First-principles data

LiAgC$_{2}$(11$\bar{2}$0) slab [P$\bar{6}$m2, #187], 5.6-Å-thick slab by optB88-vdW => ionization potential 6.10 eV